Relaxed structures from a DFT study of COOH adsorbed on Mo(110) precovered with 1.1 PhMe per nm²

They can include metastable forms and reference structures, such as a clean host or a free molecule. Learned potentials proposed many of the starting structures, and made any amorphous part.

A slab (C15H17Mo100O2), relaxed in rev-vdW-DF2 with the first 50 atoms held:
134
Lattice="13.6343 0 0 -4.5448 12.8545 0 0 0 25" pbc="T T F"
Mo 0 0 6
Mo 2.727 0 6
Mo 5.454 0 6
Mo 8.181 0 6
Mo 10.907 0 6
Mo -0.909 2.571 6
Mo 1.818 2.571 6
Mo 4.545 2.571 6
Mo 7.272 2.571 6
Mo 9.998 2.571 6
Mo -1.818 5.142 6
Mo 0.909 5.142 6
Mo 3.636 5.142 6
Mo 6.363 5.142 6
Mo 9.089 5.142 6
Mo -2.727 7.713 6
Mo 0 7.713 6
Mo 2.727 7.713 6
Mo 5.454 7.713 6
Mo 8.181 7.713 6
Mo -3.636 10.284 6
Mo -0.909 10.284 6
Mo 1.818 10.284 6
Mo 4.545 10.284 6
Mo 7.272 10.284 6
Mo 0.909 1.286 8.226
Mo 3.636 1.286 8.226
Mo 6.363 1.286 8.226
Mo 9.089 1.286 8.226
Mo 11.816 1.286 8.226
Mo 0 3.856 8.226
Mo 2.727 3.856 8.226
Mo 5.454 3.856 8.226
Mo 8.181 3.856 8.226
Mo 10.907 3.856 8.226
Mo -0.909 6.427 8.226
Mo 1.818 6.427 8.226
Mo 4.545 6.427 8.226
Mo 7.272 6.427 8.226
Mo 9.999 6.427 8.226
Mo -1.818 8.998 8.226
Mo 0.909 8.998 8.226
Mo 3.636 8.998 8.226
Mo 6.363 8.998 8.226
Mo 9.089 8.998 8.226
Mo -2.727 11.569 8.226
Mo 0 11.569 8.226
Mo 2.727 11.569 8.226
Mo 5.454 11.569 8.226
Mo 8.181 11.569 8.226
Mo 10.912 0.009 10.421
Mo -0.91 2.579 10.435
Mo 0.902 5.142 10.438
Mo 6.36 5.148 10.448
Mo 2.706 7.675 10.395
Mo 10.895 7.713 10.44
Mo -0.91 10.288 10.443
Mo 0.916 12.853 10.449
Mo 8.184 -0.001 10.484
Mo 1.808 2.574 10.461
Mo 4.532 2.568 10.457
Mo 7.257 2.576 10.453
Mo 10.004 2.561 10.466
Mo -1.804 5.148 10.457
Mo 3.632 5.13 10.457
Mo 9.098 5.141 10.468
Mo -0.018 7.72 10.476
Mo 5.447 7.717 10.47
Mo 8.173 7.726 10.459
Mo -3.628 10.275 10.453
Mo 1.818 10.277 10.492
Mo 4.544 10.293 10.458
Mo 7.268 10.297 10.457
Mo -1.792 12.848 10.45
Mo -4.538 12.852 10.474
Mo 0.932 1.264 12.58
Mo 3.624 1.305 12.591
Mo 6.36 1.297 12.58
Mo 9.072 1.364 12.571
Mo 2.737 3.867 12.585
Mo 5.454 3.868 12.608
Mo 8.125 3.896 12.593
Mo -0.925 6.438 12.574
Mo 1.824 6.428 12.565
Mo 4.553 6.44 12.601
Mo 7.255 6.441 12.612
Mo 9.98 6.448 12.573
Mo 0.967 8.969 12.605
Mo 6.374 8.982 12.623
Mo 9.068 9.014 12.592
Mo 5.482 11.549 12.615
Mo 8.14 11.56 12.575
Mo 11.8 1.302 12.673
Mo -0.024 3.852 12.683
Mo 10.884 3.903 12.735
Mo -1.827 9.016 12.682
Mo 3.629 8.952 12.65
Mo -2.75 11.591 12.745
Mo 0.008 11.552 12.711
Mo 2.749 11.651 12.663
C 4.43 10.017 14.295
O 4.177 11.347 14.337
C -0.301 1.998 14.593
C -0.182 9.857 14.596
C 10.896 2.252 14.824
C -1.233 12.072 14.811
H 0.577 1.364 14.854
C 12.033 1.368 14.865
C -0.102 3.425 14.867
C 11.039 3.698 14.925
C -1.261 4.261 14.897
C -1.466 9.199 14.867
H 0.71 9.243 14.87
C -2.64 10.01 14.897
C -0.019 11.291 14.89
C -2.554 11.458 14.924
H 3.382 0.26 15.154
H 9.932 1.838 15.155
H -1.146 5.292 15.249
H 10.059 9.56 15.249
H 0.823 3.764 15.337
H -1.482 8.21 15.328
H 8.11 12.173 15.257
H 10.236 4.271 15.392
H 5.079 8.637 15.418
H -3.341 12.011 15.441
O 4.954 9.607 15.489
C 11.953 0.082 15.649
H 2.037 11.232 15.589
H 6.398 12.503 15.608
H 1.268 12.834 15.698
C 1.092 11.752 15.802
H 12.212 0.253 16.712
H 0.825 11.547 16.856

A slab (C15H17Mo100O2), relaxed in rev-vdW-DF2 with the first 50 atoms held:
134
Lattice="13.6343 0 0 -4.5448 12.8545 0 0 0 25" pbc="T T F"
Mo 0 0 6
Mo 2.727 0 6
Mo 5.454 0 6
Mo 8.181 0 6
Mo 10.907 0 6
Mo -0.909 2.571 6
Mo 1.818 2.571 6
Mo 4.545 2.571 6
Mo 7.272 2.571 6
Mo 9.998 2.571 6
Mo -1.818 5.142 6
Mo 0.909 5.142 6
Mo 3.636 5.142 6
Mo 6.363 5.142 6
Mo 9.089 5.142 6
Mo -2.727 7.713 6
Mo 0 7.713 6
Mo 2.727 7.713 6
Mo 5.454 7.713 6
Mo 8.181 7.713 6
Mo -3.636 10.284 6
Mo -0.909 10.284 6
Mo 1.818 10.284 6
Mo 4.545 10.284 6
Mo 7.272 10.284 6
Mo 0.909 1.286 8.226
Mo 3.636 1.286 8.226
Mo 6.363 1.286 8.226
Mo 9.089 1.286 8.226
Mo 11.816 1.286 8.226
Mo 0 3.856 8.226
Mo 2.727 3.856 8.226
Mo 5.454 3.856 8.226
Mo 8.181 3.856 8.226
Mo 10.907 3.856 8.226
Mo -0.909 6.427 8.226
Mo 1.818 6.427 8.226
Mo 4.545 6.427 8.226
Mo 7.272 6.427 8.226
Mo 9.999 6.427 8.226
Mo -1.818 8.998 8.226
Mo 0.909 8.998 8.226
Mo 3.636 8.998 8.226
Mo 6.363 8.998 8.226
Mo 9.089 8.998 8.226
Mo -2.727 11.569 8.226
Mo 0 11.569 8.226
Mo 2.727 11.569 8.226
Mo 5.454 11.569 8.226
Mo 8.181 11.569 8.226
Mo 13.625 0.019 10.434
Mo -0.909 2.57 10.435
Mo 0.907 5.143 10.435
Mo 6.369 5.136 10.443
Mo 9.087 5.146 10.441
Mo 2.72 7.717 10.434
Mo 5.429 7.702 10.448
Mo 10.9 7.72 10.449
Mo 1.839 10.287 10.45
Mo 0.906 12.852 10.446
Mo 2.708 0.011 10.461
Mo 8.182 0.001 10.468
Mo 1.817 2.596 10.459
Mo 4.552 2.565 10.454
Mo 7.275 2.571 10.453
Mo 10.005 2.566 10.468
Mo -1.811 5.144 10.478
Mo 3.625 5.138 10.478
Mo 0.004 7.694 10.457
Mo 8.178 7.709 10.459
Mo -3.629 10.289 10.451
Mo -0.887 10.271 10.456
Mo 4.561 10.291 10.461
Mo 7.279 10.276 10.473
Mo 6.362 12.838 10.461
Mo 3.67 1.272 12.586
Mo 6.373 1.287 12.609
Mo 9.079 1.287 12.592
Mo 2.758 3.821 12.59
Mo 5.46 3.844 12.604
Mo 8.182 3.847 12.6
Mo 10.851 3.907 12.611
Mo 4.596 6.386 12.593
Mo 7.278 6.415 12.596
Mo 9.982 6.432 12.608
Mo -0.942 6.468 12.583
Mo 6.375 8.941 12.606
Mo -1.852 9.022 12.589
Mo -2.704 11.554 12.579
Mo 0 11.59 12.581
Mo 2.716 11.577 12.59
Mo 5.453 11.577 12.609
Mo 8.243 11.581 12.593
Mo 0.929 1.268 12.734
Mo 11.835 1.319 12.677
Mo 0.008 3.841 12.657
Mo 1.813 6.447 12.655
Mo 0.877 9.025 12.744
Mo 3.598 8.98 12.67
Mo 9.078 9.005 12.692
O 6.714 10.633 14.147
C 7.858 9.882 14.244
C 12.076 3.087 14.613
C 3.398 7.241 14.607
C 0.902 2.844 14.791
C -0.254 3.703 14.838
C 2.101 6.607 14.836
C 0.938 7.455 14.799
C 2.373 9.482 14.833
C 13.077 0.836 14.856
C 0.796 1.386 14.92
C 11.905 1.661 14.868
H 11.201 3.723 14.881
H 4.282 6.616 14.869
C 3.555 8.668 14.857
C 1.025 8.915 14.92
H 1.859 3.268 15.129
H -0.013 7.022 15.144
H 2.471 10.521 15.177
H 8.424 12.661 15.217
H 10.988 1.294 15.332
H -0.191 4.675 15.333
H 2.055 5.64 15.34
H 4.473 9.052 15.308
H 2.839 1.014 15.557
H 8.933 9.142 15.623
H -1.014 9.262 15.576
O 8.136 9.71 15.572
H 0.015 10.71 15.602
H -2.753 12.432 15.582
C 1.816 0.663 15.772
C 0.007 9.623 15.786
H 1.612 0.829 16.848
H 0.222 9.452 16.859

A slab (C15H17Mo100O2), relaxed in rev-vdW-DF2 with the first 50 atoms held:
134
Lattice="13.6343 0 0 -4.5448 12.8545 0 0 0 25" pbc="T T F"
Mo 0 0 6
Mo 2.727 0 6
Mo 5.454 0 6
Mo 8.181 0 6
Mo 10.907 0 6
Mo -0.909 2.571 6
Mo 1.818 2.571 6
Mo 4.545 2.571 6
Mo 7.272 2.571 6
Mo 9.998 2.571 6
Mo -1.818 5.142 6
Mo 0.909 5.142 6
Mo 3.636 5.142 6
Mo 6.363 5.142 6
Mo 9.089 5.142 6
Mo -2.727 7.713 6
Mo 0 7.713 6
Mo 2.727 7.713 6
Mo 5.454 7.713 6
Mo 8.181 7.713 6
Mo -3.636 10.284 6
Mo -0.909 10.284 6
Mo 1.818 10.284 6
Mo 4.545 10.284 6
Mo 7.272 10.284 6
Mo 0.909 1.286 8.226
Mo 3.636 1.286 8.226
Mo 6.363 1.286 8.226
Mo 9.089 1.286 8.226
Mo 11.816 1.286 8.226
Mo 0 3.856 8.226
Mo 2.727 3.856 8.226
Mo 5.454 3.856 8.226
Mo 8.181 3.856 8.226
Mo 10.907 3.856 8.226
Mo -0.909 6.427 8.226
Mo 1.818 6.427 8.226
Mo 4.545 6.427 8.226
Mo 7.272 6.427 8.226
Mo 9.999 6.427 8.226
Mo -1.818 8.998 8.226
Mo 0.909 8.998 8.226
Mo 3.636 8.998 8.226
Mo 6.363 8.998 8.226
Mo 9.089 8.998 8.226
Mo -2.727 11.569 8.226
Mo 0 11.569 8.226
Mo 2.727 11.569 8.226
Mo 5.454 11.569 8.226
Mo 8.181 11.569 8.226
Mo 10.917 0.011 10.435
Mo 4.544 2.576 10.437
Mo -1.813 5.147 10.45
Mo 3.656 5.136 10.446
Mo 6.368 5.155 10.445
Mo 2.699 7.676 10.393
Mo 8.172 7.706 10.449
Mo -3.636 10.28 10.439
Mo -1.813 12.853 10.433
Mo 0.01 0 10.474
Mo 1.824 2.548 10.459
Mo 7.261 2.576 10.465
Mo 9.995 2.574 10.455
Mo 12.72 2.574 10.453
Mo 0.922 5.118 10.458
Mo 9.092 5.143 10.472
Mo -0.025 7.73 10.461
Mo 5.441 7.718 10.477
Mo 10.886 7.717 10.452
Mo -0.909 10.307 10.456
Mo 1.835 10.268 10.47
Mo 4.549 10.297 10.458
Mo 7.276 10.283 10.473
Mo 0.909 12.844 10.479
Mo 3.648 12.84 10.468
Mo 6.42 1.238 12.608
Mo 0.883 1.323 12.583
Mo 9.102 1.343 12.576
Mo 11.81 1.293 12.594
Mo -0.03 3.874 12.591
Mo 8.189 3.871 12.589
Mo 10.923 3.866 12.609
Mo -0.9 6.413 12.581
Mo 1.812 6.448 12.559
Mo 4.53 6.445 12.582
Mo 7.269 6.435 12.581
Mo 10.02 6.421 12.587
Mo 0.935 8.988 12.587
Mo 3.623 8.963 12.641
Mo 6.366 9.004 12.603
Mo 0.039 11.525 12.587
Mo 8.123 11.625 12.612
Mo 3.634 1.302 12.655
Mo 5.443 3.845 12.681
Mo 2.703 3.881 12.738
Mo -1.796 8.982 12.747
Mo 9.104 9.012 12.686
Mo 5.487 11.547 12.665
Mo -2.723 11.553 12.657
Mo 2.74 11.627 12.698
C 4.431 9.998 14.298
O 4.153 11.321 14.357
C 5.197 2.067 14.61
C 9.348 10.795 14.61
C 3.897 1.44 14.836
C 2.736 2.29 14.797
C 4.176 4.311 14.839
C 10.357 8.546 14.848
C -1.827 10.563 14.793
C -2.986 11.418 14.836
H 6.077 1.437 14.876
C 5.357 3.493 14.864
C 2.828 3.748 14.919
C -1.925 9.104 14.922
C 9.182 9.368 14.868
H 8.469 11.427 14.877
H 1.781 1.86 15.133
H -0.871 10.989 15.132
H 4.274 5.348 15.184
H 10.254 7.51 15.198
H 3.843 0.467 15.329
H 6.266 3.866 15.338
H 8.27 9.004 15.345
H -2.928 12.388 15.334
H 5.067 8.601 15.396
O 4.959 9.571 15.487
H 0.782 4.099 15.556
H 1.812 5.548 15.58
H -0.916 7.303 15.592
H 0.121 8.748 15.556
C 1.802 4.462 15.771
C -0.9 8.39 15.776
H 2.007 4.297 16.846
H -1.1 8.563 16.851

A slab (C15H17Mo100O2), relaxed in rev-vdW-DF2 with the first 50 atoms held:
134
Lattice="13.6343 0 0 -4.5448 12.8545 0 0 0 25" pbc="T T F"
Mo 0 0 6
Mo 2.727 0 6
Mo 5.454 0 6
Mo 8.181 0 6
Mo 10.907 0 6
Mo -0.909 2.571 6
Mo 1.818 2.571 6
Mo 4.545 2.571 6
Mo 7.272 2.571 6
Mo 9.998 2.571 6
Mo -1.818 5.142 6
Mo 0.909 5.142 6
Mo 3.636 5.142 6
Mo 6.363 5.142 6
Mo 9.089 5.142 6
Mo -2.727 7.713 6
Mo 0 7.713 6
Mo 2.727 7.713 6
Mo 5.454 7.713 6
Mo 8.181 7.713 6
Mo -3.636 10.284 6
Mo -0.909 10.284 6
Mo 1.818 10.284 6
Mo 4.545 10.284 6
Mo 7.272 10.284 6
Mo 0.909 1.286 8.226
Mo 3.636 1.286 8.226
Mo 6.363 1.286 8.226
Mo 9.089 1.286 8.226
Mo 11.816 1.286 8.226
Mo 0 3.856 8.226
Mo 2.727 3.856 8.226
Mo 5.454 3.856 8.226
Mo 8.181 3.856 8.226
Mo 10.907 3.856 8.226
Mo -0.909 6.427 8.226
Mo 1.818 6.427 8.226
Mo 4.545 6.427 8.226
Mo 7.272 6.427 8.226
Mo 9.999 6.427 8.226
Mo -1.818 8.998 8.226
Mo 0.909 8.998 8.226
Mo 3.636 8.998 8.226
Mo 6.363 8.998 8.226
Mo 9.089 8.998 8.226
Mo -2.727 11.569 8.226
Mo 0 11.569 8.226
Mo 2.727 11.569 8.226
Mo 5.454 11.569 8.226
Mo 8.181 11.569 8.226
Mo 0.011 0.015 10.43
Mo 2.726 -0.001 10.45
Mo 9.993 2.574 10.439
Mo 0.896 5.134 10.45
Mo 2.715 7.719 10.437
Mo 5.426 7.704 10.441
Mo 5.449 0.012 10.463
Mo 10.9 0.002 10.484
Mo 1.824 2.575 10.456
Mo 4.544 2.577 10.452
Mo 7.282 2.554 10.457
Mo 12.715 2.583 10.47
Mo 6.386 5.125 10.453
Mo 9.107 5.14 10.452
Mo -1.82 5.162 10.458
Mo 3.623 5.152 10.461
Mo 0 7.698 10.461
Mo 8.173 7.709 10.453
Mo 10.894 7.718 10.461
Mo -3.636 10.29 10.457
Mo -0.895 10.274 10.464
Mo 1.833 10.291 10.459
Mo 4.556 10.292 10.46
Mo 7.272 10.278 10.463
Mo 3.624 12.846 10.452
Mo 0.903 1.277 12.59
Mo 3.619 1.289 12.605
Mo 6.346 1.307 12.596
Mo 11.872 1.279 12.603
Mo 2.732 3.848 12.6
Mo 0.022 3.858 12.568
Mo 5.414 3.857 12.578
Mo -0.929 6.439 12.586
Mo 4.586 6.404 12.587
Mo 7.26 6.447 12.575
Mo 9.963 6.445 12.595
Mo -1.858 9.026 12.59
Mo 6.376 8.951 12.605
Mo -2.721 11.575 12.601
Mo -0.023 11.603 12.582
Mo 2.712 11.58 12.578
Mo 5.438 11.562 12.593
Mo 8.231 11.603 12.633
Mo 9.099 1.288 12.702
Mo 8.155 3.877 12.737
Mo 10.888 3.863 12.686
Mo 1.817 6.439 12.681
Mo 0.862 9.028 12.741
Mo 3.592 8.984 12.668
Mo 9.083 9.019 12.687
O 6.711 10.628 14.137
C 7.861 9.88 14.245
C 10.656 2.082 14.594
C 3.393 7.233 14.578
C 8.21 2.293 14.817
H 4.285 6.615 14.84
C 0.948 7.426 14.823
C 9.366 1.426 14.878
H 11.544 1.463 14.868
C 10.825 3.512 14.872
C 8.325 3.743 14.916
C 9.651 4.328 14.882
C 2.108 6.564 14.857
C 3.558 8.662 14.861
C 1.061 8.874 14.928
C 2.38 9.468 14.889
H 7.258 1.865 15.164
H 9.745 5.367 15.219
H -0.002 6.993 15.166
H 2.466 10.508 15.225
H 11.744 3.872 15.339
H 4.486 9.031 15.305
H 7.516 4.301 15.394
H 2.88 4.607 15.391
H 0.245 9.434 15.39
H 5.583 12.353 15.541
H 1.125 4.798 15.635
H 8.96 9.191 15.625
O 8.125 9.7 15.572
C 2.094 5.317 15.707
H 3.816 12.55 15.692
C 9.328 0.215 15.779
H 9.455 0.52 16.836
H 2.276 5.566 16.77
